Computed values

According to r²SCAN, V$_{5}$WSi$_{2}$ in Pmn2$_{1}$ has a ΔH$_{f}$ of -0.48 eV atom⁻¹. According to full matrix elements in PBEsol, on HSE06's bands, LiHoS$_{2}$ in P-42$_{1}$m has an electron mobility calculated with full electron–phonon matrix elements of 47 cm²/Vs.